Simulation summary

r2SCAN predicts that Ca substituting for Mo in MoAs2 (space group C2/m) (1 in 12) has a DOS near EF (about ±0.4 eV) of 0.365 states/eV per atom.

LDA predicts that a neutral Se-on-Pb antisite defect (SePb) in tetragonal ordered PbSe0.5Te0.5 (space group I41/amd, No. 141) (supercell of 32 atoms) (remark: doubtful: the moment doesn't fit the electron count, so bands are partly filled on this k-mesh) has a net magnetic moment of the simulation cell (spin only) of 1 μ_B and a maximum spin magnetic moment on a single atom of 0.418 μ_B.